DFT results

CuPSr [P63/mmc], substitutional Se on the P site, 1 in 8 by DFT (LDA) (remark: doubtful) => density of states within about 0.4 eV of the Fermi level 0.232 states/eV per atom
Co4NiSi10 [C2/m], neutral Si monovacancy (site 3 of 5), 45-atom cell by vdW-DF-cx => density of states within about 0.4 eV of the Fermi level 0.328 states/eV per atom